DFT results

We ran SevenNet-l3i5 (machine-learned potential) on Si2GeO6 (C222) (remark: doubtful: the cell and its end members may not have kept one structure) and found that its ΔE_mix vs. P6222 SiO₂ and P6222 GeO₂ is 4.534 meV atom⁻¹.